Calculated properties

Within the study of doping limits (r²SCAN, against HSE06's band edges), trigonal CdZn2Sn3O9 (cadmium zinc tin oxide) (P3c1, #158) is found to have a p-type doping limit relative to the valence band maximum of 1.87 eV.
Within r²SCAN, tetragonal VLaO4 (I4_1/amd, #141) is found to have a self-trapped hole level depth of 1.05 eV and a self-trapping energy of the hole polaron of 0.40 eV.